- polar orthorhombic (Pca21) HfO2 with uncompensated vacancies on 3.12% of the O sites, (001) film at -2% biaxial strain, Hf32O62 cell: GGA-PBEsol (remark: not checked against measurements) computed E_g (counting any defect levels) 1.4 eV
- antipolar Pbca phase of Hf0.5Zr0.5O2 with Y substituted on 6.25% of the cation sites and 1.56% of the O sites vacant for charge compensation, fully relaxed, single Hf15Zr15Y2O63 SQS: r2SCAN+rVV10 (remark: not checked against measurements) computed E_g (counting any defect levels) 3.9 eV